We ran DFT-PBEsol on AuRh7 (Fm-3m) (remark: without LO-TO splitting) and found that its highest Γ-point phonon frequency is 245 cm-1.
When Pd4Fe3 (No. 146) is calculated with MACE-MPA-0 (machine-learned potential) (remark: without LO-TO splitting), the highest Γ-point phonon frequency is 203 cm-1.
We ran DFT-r2SCAN on PuSi (F-43m) (remark: not the ground state; without LO-TO splitting) and found that its highest Γ-point phonon frequency is 232 cm-1.
We ran MACE-MPA-0 (machine-learned potential) on AlB7P6As2 (No. 156) (remark: without LO-TO splitting) and found that its highest Γ-point phonon frequency is 543 cm-1.
When InIrSr (No. 62) is calculated with MACE-MPA-0 (machine-learned potential) (remark: without LO-TO splitting), the highest Γ-point phonon frequency is 148 cm-1.
We ran PET-OMat-S (machine-learned potential) on ReTi4Se8 (No. 12) (remark: without LO-TO splitting) and found that its highest Γ-point phonon frequency is 304 cm-1.
When Mg3CuO4 (No. 166) is calculated with SevenNet-0 (machine-learned potential) (remark: without LO-TO splitting), the highest Γ-point phonon frequency is 577 cm-1.
We ran PET-OMat-S (machine-learned potential) on Pt3CoSr2Si4 (No. 115) (remark: without LO-TO splitting) and found that its highest Γ-point phonon frequency is 332 cm-1.
We ran MACE-MPA-0 (machine-learned potential) on Al7Cd (No. 225) (remark: without LO-TO splitting) and found that its highest Γ-point phonon frequency is 273 cm-1.
When Nb3Ta5 (No. 229) is calculated with rev-vdW-DF2 (remark: without LO-TO splitting), the highest Γ-point phonon frequency is 191 cm-1.
We ran DFT-PBEsol on CuNa2Cl3 (No. 139) (remark: without LO-TO splitting) and found that its highest Γ-point phonon frequency is 268 cm-1.
We ran LDA+SOC on plutonium (No. 70) (+3.6% (010) biaxial strain) (remark: doubtful: it relaxed to a cell whose proportions differ from the given one's by over 8%; without LO-TO splitting) and found that its highest Γ-point phonon frequency is 151 cm-1.
We ran DFT-PBEsol on Pt7V6 (No. 166) (remark: without LO-TO splitting) and found that its highest Γ-point phonon frequency is 325 cm-1.
We ran MACE-MPA-0 (machine-learned potential) on VTiAs2 (Pmc21) (remark: without LO-TO splitting) and found that its highest Γ-point phonon frequency is 219 cm-1.
We ran PET-OMAD-S+D3(BJ) (machine-learned potential) on Zn3PbTe4 (No. 121) (remark: without LO-TO splitting) and found that its highest Γ-point phonon frequency is 205 cm-1.
When CuV5 (No. 123) is calculated with BEEF-vdW (remark: without LO-TO splitting), the highest Γ-point phonon frequency is 278 cm-1.
When Sc3In2N5 (No. 160) is calculated with MACE-MPA-0 (machine-learned potential) (remark: without LO-TO splitting), the highest Γ-point phonon frequency is 611 cm-1.
When MgZnGa4O8 (Amm2) is calculated with MACE-MPA-0+D3(BJ) (machine-learned potential) (remark: without LO-TO splitting), the highest Γ-point phonon frequency is 668 cm-1.
When Zn4N (No. 221) is calculated with SevenNet-0 (machine-learned potential) (remark: without LO-TO splitting), the highest Γ-point phonon frequency is 333 cm-1.
We ran PET-OMAD-S (machine-learned potential) on Li2MgSiSe4 (No. 121) (remark: without LO-TO splitting) and found that its highest Γ-point phonon frequency is 439 cm-1.
We ran MACE-MPA-0 (machine-learned potential) on ZnSr2O2I2 (No. 12) (remark: without LO-TO splitting) and found that its highest Γ-point phonon frequency is 633 cm-1.
We ran DFT (LDA) on Cd2HgSSe2 (No. 8) (remark: without LO-TO splitting) and found that its highest Γ-point phonon frequency is 272 cm-1.
When Cr6ZrHfN8 (No. 69) is calculated with SevenNet-0 (machine-learned potential) (remark: not the ground state; without LO-TO splitting), the highest Γ-point phonon frequency is 628 cm-1.
When Sn3Mg (No. 221) is calculated with DFT-r2SCAN (remark: without LO-TO splitting), the highest Γ-point phonon frequency is 139 cm-1.
When C8O4Te2 (Pnnm) (+3% biaxial strain in the (001) plane, other dimensions held) is calculated with rVV10 (remark: without LO-TO splitting), the highest Γ-point phonon frequency is 1735 cm-1.
When VTiSnN4 (No. 36) is calculated with PET-OMat-S (machine-learned potential) (remark: without LO-TO splitting), the highest Γ-point phonon frequency is 658 cm-1.
We ran PET-OMAD-S (machine-learned potential) on Au2PtCd3 (No. 123) (remark: without LO-TO splitting) and found that its highest Γ-point phonon frequency is 159 cm-1.
We ran DFT-r2SCAN on UFe3B2 (P6/mmm) (+3% biaxial strain in the (0001) plane) (remark: without LO-TO splitting) and found that its highest Γ-point phonon frequency is 662 cm-1.
When Ag3Ni2 (No. 139) is calculated with EAM (force field) (remark: without LO-TO splitting), the highest Γ-point phonon frequency is 235 cm-1.
When CI3F3Si (No. 12) is calculated with SevenNet-l3i5+D3(BJ) (machine-learned potential) (remark: doubtful: it relaxed to a cell whose proportions differ from the given one's by over 8%; without LO-TO splitting), the highest Γ-point phonon frequency is 1072 cm-1.
When CsSiH (P21/m) is calculated with DFT-PBEsol (remark: without LO-TO splitting), the highest Γ-point phonon frequency is 1846 cm-1.
When Sn2Pb2SeTe3 (No. 12) is calculated with MACE-MPA-0 (machine-learned potential) (remark: without LO-TO splitting), the highest Γ-point phonon frequency is 112 cm-1.